First-principles data

Compound	System	Functional	Remark	Result
2L HfS2 with antiparallel AbC-AcB stacking order	bottom-up stacking notation, uppercase anions, clamped-ion calculation with symmetric dual-gate doping and 300 K carriers, vacuum potentials extrapolated to the plane halfway between the outermost atoms and taken as top minus bottom	r2SCAN+rVV10	this method missed its lab check	electrostatic potential step Δφ at a 2D hole density of 3×10¹³ cm⁻² 14.3 mV; electrostatic potential step Δφ at a 2D hole density of 1×10¹³ cm⁻² 18.6 mV; electrostatic potential step Δφ at a 2D hole density of 0.3×10¹³ cm⁻² 25.2 mV; potential step at zero carrier density 33.1 mV; Δφ (0.3×10¹³ electrons/cm²) 21.4 mV; Δφ (1×10¹³ electrons/cm²) 11.6 mV
3-layer stack of H-MoTe2 in AbA BcB CaC stacking	bottom-up stacking notation, uppercase anions, clamped-ion calculation with symmetric dual-gate doping and 300 K carriers, vacuum potentials extrapolated to the plane halfway between the outermost atoms and taken as top minus bottom	r2SCAN+rVV10	this method missed its lab check	electrostatic potential step Δφ at a 2D hole density of 3×10¹³ cm⁻² -17.1 mV; electrostatic potential step Δφ at a 2D hole density of 1×10¹³ cm⁻² -52.3 mV; electrostatic potential step Δφ at a 2D hole density of 0.3×10¹³ cm⁻² -85.6 mV; potential step at zero carrier density -105.0 mV; Δφ (0.3×10¹³ electrons/cm²) -87.6 mV; Δφ (1×10¹³ electrons/cm²) -58.4 mV
AbA-CaC stacking configuration of an R-type MoSe2-on-WSe2 bilayer	sites lettered from the bottom, anions in capitals, strained to a common lattice, doped by two symmetric gates, carriers at 300 K, atoms held fixed, steps are vacuum above minus below, each extrapolated to the plane midway between the outermost atoms	rev-vdW-DF2 with spin-orbit coupling	the same calculation in r2SCAN+rVV10 missed its lab check	electrostatic potential step Δφ at a 2D hole density of 3×10¹³ cm⁻² -142.3 mV; electrostatic potential step Δφ at a 2D hole density of 1×10¹³ cm⁻² -59.5 mV; electrostatic potential step Δφ at a 2D hole density of 0.3×10¹³ cm⁻² -9.6 mV; potential step at zero carrier density 12.8 mV; Δφ (0.3×10¹³ electrons/cm²) 1.6 mV; Δφ (1×10¹³ electrons/cm²) -21.8 mV
AbBcA BaCcB configuration of double-layer In2S3 (α-In2Se3 structure type, outer cations tetrahedral, inner cations octahedral)	bottom-up stacking notation, uppercase anions, clamped-ion calculation with symmetric dual-gate doping and 300 K carriers, vacuum potentials extrapolated to the plane halfway between the outermost atoms and taken as top minus bottom	r2SCAN+rVV10	this method missed its lab check	electrostatic potential step Δφ at a 2D hole density of 3×10¹³ cm⁻² -2.2 mV; electrostatic potential step Δφ at a 2D hole density of 1×10¹³ cm⁻² -2.9 mV; electrostatic potential step Δφ at a 2D hole density of 0.3×10¹³ cm⁻² -3.2 mV; potential step at zero carrier density -3.3 mV; Δφ (0.3×10¹³ electrons/cm²) -2.1 mV; Δφ (1×10¹³ electrons/cm²) 0.6 mV
2L SnSe2 with antiparallel AbC-AcB stacking order	bottom-up stacking notation, uppercase anions, clamped-ion calculation with symmetric dual-gate doping and 300 K carriers, vacuum potentials extrapolated to the plane halfway between the outermost atoms and taken as top minus bottom	r2SCAN+rVV10	this method missed its lab check	electrostatic potential step Δφ at a 2D hole density of 3×10¹³ cm⁻² 2.3 mV; electrostatic potential step Δφ at a 2D hole density of 1×10¹³ cm⁻² 8.0 mV; electrostatic potential step Δφ at a 2D hole density of 0.3×10¹³ cm⁻² 13.1 mV; potential step at zero carrier density 16.8 mV; Δφ (0.3×10¹³ electrons/cm²) 10.6 mV; Δφ (1×10¹³ electrons/cm²) -0.7 mV
a 3-layer stack of InSe in AbbA BccB AbbA stacking	sites lettered from the bottom, anions in capitals, doped by two symmetric gates, carriers at 300 K, atoms held fixed, steps are vacuum above minus below, each extrapolated to the plane midway between the outermost atoms	rev-vdW-DF2 with spin-orbit coupling	the same calculation in r2SCAN+rVV10 missed its lab check	electrostatic potential step Δφ at a 2D hole density of 3×10¹³ cm⁻² 0.0 mV; electrostatic potential step Δφ at a 2D hole density of 1×10¹³ cm⁻² 0.0 mV; electrostatic potential step Δφ at a 2D hole density of 0.3×10¹³ cm⁻² 0.0 mV; potential step at zero carrier density 0.0 mV; Δφ (0.3×10¹³ electrons/cm²) 0.0 mV; Δφ (1×10¹³ electrons/cm²) 0.0 mV
a 3-layer stack of MoSe2 in AbA BcB AbA stacking	sites lettered from the bottom, anions in capitals, doped by two symmetric gates, carriers at 300 K, atoms held fixed, steps are vacuum above minus below, each extrapolated to the plane midway between the outermost atoms	r2SCAN+rVV10	this method missed its lab check	electrostatic potential step Δφ at a 2D hole density of 3×10¹³ cm⁻² 0.0 mV; electrostatic potential step Δφ at a 2D hole density of 1×10¹³ cm⁻² 0.0 mV; electrostatic potential step Δφ at a 2D hole density of 0.3×10¹³ cm⁻² 0.0 mV; potential step at zero carrier density 0.0 mV; Δφ (0.3×10¹³ electrons/cm²) 0.0 mV; Δφ (1×10¹³ electrons/cm²) 0.0 mV
an antiparallel bilayer of SnS2 in AbC AcB stacking	sites lettered from the bottom, anions in capitals, doped by two symmetric gates, carriers at 300 K, atoms held fixed, steps are vacuum above minus below, each extrapolated to the plane midway between the outermost atoms	rev-vdW-DF2	the same calculation in r2SCAN+rVV10 missed its lab check	electrostatic potential step Δφ at a 2D hole density of 3×10¹³ cm⁻² 5.6 mV; electrostatic potential step Δφ at a 2D hole density of 1×10¹³ cm⁻² 10.6 mV; electrostatic potential step Δφ at a 2D hole density of 0.3×10¹³ cm⁻² 15.4 mV; potential step at zero carrier density 18.7 mV; Δφ (0.3×10¹³ electrons/cm²) 11.8 mV; Δφ (1×10¹³ electrons/cm²) -0.4 mV
a parallel bilayer of GaS in AbbA BccB stacking	sites lettered from the bottom, anions in capitals, doped by two symmetric gates, carriers at 300 K, atoms held fixed, steps are vacuum above minus below, each extrapolated to the plane midway between the outermost atoms	r2SCAN+rVV10	this method missed its lab check	electrostatic potential step Δφ at a 2D hole density of 3×10¹³ cm⁻² -6.1 mV; electrostatic potential step Δφ at a 2D hole density of 1×10¹³ cm⁻² -8.5 mV; electrostatic potential step Δφ at a 2D hole density of 0.3×10¹³ cm⁻² -9.7 mV; potential step at zero carrier density -10.3 mV; Δφ (0.3×10¹³ electrons/cm²) -9.4 mV; Δφ (1×10¹³ electrons/cm²) -7.7 mV
3-layer-thick WSe2 nanosheet in AbA/BcB/CaC registry	bottom-up stacking notation, uppercase anions, clamped-ion calculation with symmetric dual-gate doping and 300 K carriers, vacuum potentials extrapolated to the plane halfway between the outermost atoms and taken as top minus bottom	LDA	the same calculation in r2SCAN+rVV10 missed its lab check	electrostatic potential step Δφ at a 2D hole density of 3×10¹³ cm⁻² -73.7 mV; electrostatic potential step Δφ at a 2D hole density of 1×10¹³ cm⁻² -111.8 mV; electrostatic potential step Δφ at a 2D hole density of 0.3×10¹³ cm⁻² -126.2 mV; potential step at zero carrier density -132.7 mV; Δφ (0.3×10¹³ electrons/cm²) -122.7 mV; Δφ (1×10¹³ electrons/cm²) -101.7 mV
a 3-layer stack of BN in Ab Bc Ca stacking	sites lettered from the bottom, anions in capitals, doped by two symmetric gates, carriers at 300 K, atoms held fixed, steps are vacuum above minus below, each extrapolated to the plane midway between the outermost atoms	LDA	the same calculation in r2SCAN+rVV10 missed its lab check	electrostatic potential step Δφ at a 2D hole density of 3×10¹³ cm⁻² 28.7 mV; electrostatic potential step Δφ at a 2D hole density of 1×10¹³ cm⁻² 136.2 mV; electrostatic potential step Δφ at a 2D hole density of 0.3×10¹³ cm⁻² 243.5 mV; potential step at zero carrier density 299.0 mV
a 4-layer stack of WS2 in AbA BcB AbA BcB stacking	sites lettered from the bottom, anions in capitals, doped by two symmetric gates, carriers at 300 K, atoms held fixed, steps are vacuum above minus below, each extrapolated to the plane midway between the outermost atoms	rev-vdW-DF2 with spin-orbit coupling	the same calculation in r2SCAN+rVV10 missed its lab check	electrostatic potential step Δφ at a 2D hole density of 3×10¹³ cm⁻² -55.3 mV; electrostatic potential step Δφ at a 2D hole density of 1×10¹³ cm⁻² -65.1 mV; electrostatic potential step Δφ at a 2D hole density of 0.3×10¹³ cm⁻² -63.0 mV; potential step at zero carrier density -60.5 mV; Δφ (0.3×10¹³ electrons/cm²) -61.1 mV; Δφ (1×10¹³ electrons/cm²) -55.2 mV